InGe (indium germanide) (space group P63/mmc) | vdW-DF-cx | average DOS within approximately ±0.2 eV of the Fermi level: 0.469 states/eV per atom